derived from r2SCAN, and from the RPA on the lowest face (on RPBE's orbitals, with r2SCAN's relaxation) predicts that rhombohedral BiAlO3 (R3c) has a K_Ic (Griffith, RPA) of 0.563 MPa √m.
derived from r2SCAN+rVV10, and from the RPA on the lowest face (on RPBE's orbitals, with r2SCAN+rVV10's relaxation) gives tetragonal Na4OBr2 (I4/mmm) a K_Ic (Griffith, RPA) of 0.132 MPa √m.
derived from r2SCAN, and from the RPA on the lowest face (on RPBE's orbitals, with r2SCAN's relaxation) gives monoclinic Mg2HfO4 (C2/m) a K_Ic (Griffith, RPA) of 0.525 MPa √m.
derived from r2SCAN, and from the RPA on the lowest face (on RPBE's orbitals, with r2SCAN's relaxation) gives rock-salt gallium nitride a K_Ic (Griffith, RPA) of 0.988 MPa √m.
derived from r2SCAN, and from the RPA on the lowest face (on RPBE's orbitals, with r2SCAN's relaxation) gives NaCl-type barium oxide a K_Ic (Griffith, RPA) of 0.297 MPa √m.
derived from r2SCAN+rVV10, and from the RPA on the lowest face (on RPBE's orbitals, with r2SCAN+rVV10's relaxation) predicts that zinc-blende magnesium sulfide has a K_Ic (Griffith, RPA) of 0.285 MPa √m.
derived from r2SCAN, and from the RPA on the lowest face (on RPBE's orbitals, with r2SCAN's relaxation) predicts that Na2O (Fm-3m) has a K_Ic (Griffith, RPA) of 0.263 MPa √m.
derived from r2SCAN, and from the RPA on the lowest face (on RPBE's orbitals, with r2SCAN's relaxation) gives wurtzite gallium phosphide (P6_3mc) a K_Ic (Griffith, RPA) of 0.513 MPa √m.
derived from r2SCAN, and from the RPA on the lowest face (on RPBE's orbitals, with r2SCAN's relaxation) gives orthorhombic LaSnH (Cmcm) a K_Ic (Griffith, RPA) of 0.438 MPa √m.
derived from r2SCAN, and from the RPA on the lowest face (on RPBE's orbitals, with r2SCAN's relaxation) predicts that tetragonal LiBeP (P4/nmm) has a K_Ic (Griffith, RPA) of 0.342 MPa √m.
derived from r2SCAN+rVV10, and from the RPA on the lowest face (on RPBE's orbitals, with r2SCAN+rVV10's relaxation) gives monoclinic Sr2(O2)F2 (C2/m) a K_Ic (Griffith, RPA) of 0.297 MPa √m.
derived from r2SCAN, and from the RPA on the lowest face (on RPBE's orbitals, with r2SCAN's relaxation) predicts that RaF2 (Fm-3m) has a K_Ic (Griffith, RPA) of 0.204 MPa √m.